| Crystal | Space group | Method | Hyperbolic window width [eV] | Mean imaginary dielectric constant ε₂ due to interband transitions at wavelengths of 800 to 2500 nm |
|---|---|---|---|---|
| ordered Ba<sub>0.2</sub>Sr<sub>0.8</sub>Mg | P4/mmm | DFT-r2SCAN | 0.00 | 20 |